First-principles data

Task: estimate the SCAN result for cubic hafnia (remark: without LO-TO splitting).
Answer: highest-frequency Γ mode without LO–TO splitting 587 cm^-1
Experimentally, HfO2 (monoclinic, P21/c) has a highest zone-centre phonon of 774 cm⁻¹ (highest Raman-active mode, Raman spectroscopy).

Task: estimate the GFN1-xTB (tight binding) result for TaW2MoSe8 (P3m1) (remark: without LO-TO splitting).
Answer: highest-frequency Γ mode without LO–TO splitting 305 cm^-1